Gd3MoO7 (P212121) by r²SCAN+U => stiffness coefficient c$_{44}$ 101 GPa, stiffness coefficient c$_{55}$ 76.5 GPa, stiffness coefficient c$_{66}$ 62.0 GPa
FeRhPdZn (F-43m) by r²SCAN => volume dependence of the magnetic moment, ∂ln m/∂ln V 0.26, hydrostatic bulk modulus 190 GPa
triclinic C$_{22}$H$_{13}$IO$_2$ (P$\bar{1}$) by r²SCAN+rVV10 shifted to the HSE06 gap => lowest photon energy with direct absorption coefficient α$_{dir}$ ≥ 1 μm⁻¹ 3.57 eV, calculated absorption onset relative to the band gap 0.04 eV, lowest photon energy with direct absorption coefficient α$_{dir}$ ≥ 10 μm⁻¹ 3.64 eV, α$_{dir}$(589 nm) 0.00 per μm, ideal PCE at 0.5 μm absorber thickness (direct transitions only) 1.0 %
cubic Y$_3$Ru$_3$InGa$_8$ (Pm$\bar{3}$m) by r²SCAN => compression modulus 121 GPa
V2NiAu (P4/mmm) by r²SCAN => volume per atom 13.6 Å^3/atom
SrPdIn3 (I4mm) by r²SCAN => width of the energy range where the principal components of Re ε differ in sign 0.00 eV, absorptive part ε$_2$ of the interband dielectric function averaged from 800 to 2500 nm 29
monoclinic C$_{12}$H$_8$CuN$_4$O$_2$ (P2$_1$) by r²SCAN+rVV10 => Pugh ratio (K/G) 2.37, longitudinal acoustic velocity 4.01 km s⁻¹, shear sound velocity 2.08 km s⁻¹, average sound velocity 2.33 km s⁻¹, Debye temp. 316 K, glass limit of κ$_{lat}$ 0.95 W/(m K)
orthorhombic Na$_2$PbNiF$_8$ (Cmmm) by r²SCAN+U => E$_{form}$ -2.45 eV per atom
orthorhombic Li$_2$YCl$_5$ (Cmcm) by r²SCAN+rVV10 => mean Bader charge on lithium atoms 0.92 e, mean Bader charge on yttrium atoms 2.19 e, mean Bader charge on chlorine atoms -0.80 e
Pd6Bi2Te (Immm) by r²SCAN => mean Bader charge on palladium atoms -0.21 e, mean Bader charge on bismuth atoms 0.51 e, mean Bader charge on tellurium atoms 0.26 e
trigonal SrMgIn$_2$Ga$_2$ (P$\bar{3}$m1) by r²SCAN => electronic density of states at the Fermi level N(E$_F$) 0.43 per eV per atom
orthorhombic Er(SeO$_3$)Cl (Pnma) by r²SCAN shifted to the HSE06 gap => RI (long-wavelength limit) 1.79, ion-clamped dielectric constant 3.21, n(589 nm) 1.82, optical anisotropy Δn in the long-wavelength limit 0.093, double refraction for 589 nm light 0.100, Abbe number 42
monoclinic InTe$_5$ (Cm) by r²SCAN+rVV10 => mean Bader charge on indium atoms 0.76 e, mean Bader charge on tellurium atoms -0.15 e
monoclinic Tl$_3$Mn$_2$PuSe$_6$ (C2/m) by r²SCAN+rVV10 => mean Bader atomic volume of thallium 28.9 Å3, mean Bader atomic volume of manganese 12.1 Å3, mean Bader atomic volume of plutonium 20.1 Å3, mean Bader atomic volume of selenium 29.3 Å3
orthorhombic LiHoZrS$_4$ (Imma) by HSE (remark: 4f levels left out) => calculated E$_g$^dir 2.02 eV
trigonal KTmGeCl$_6$ (P312) by HSE (remark: 4f levels left out) => calculated E$_g$^dir 5.05 eV